Simulation summary

| Crystal | Symmetry | System | Functional | Remark | Result |
|---|---|---|---|---|---|
| H₄MnAs₃NS₆ | R3 | biaxially strained by +2.25% in the (0001) plane | DFT (PBEsol) | doubtful | hole conductivity effective mass (directional harmonic mean) 1.386 m_e |
| SnPtHfS₆ | Cm | - | rev-vdW-DF2 | - | hole conductivity effective mass (directional harmonic mean) 0.741 m_e |
| MgSc2Se4 | P-42m | - | DFT (PBEsol) | - | hole conductivity effective mass (directional harmonic mean) 1.643 m_e; isotropic shear modulus μ (Hill approximation) 8.81 GPa; aggregate Young's modulus Y (VRH) 23.80 GPa; elastic constant C11 33.47 GPa; elastic constant C12 24.58 GPa |
| tetragonal pentaerythritol (C₅H₁₂O₄) | - | - | rVV10 | - | hole conductivity effective mass (directional harmonic mean) 3.039 m_e |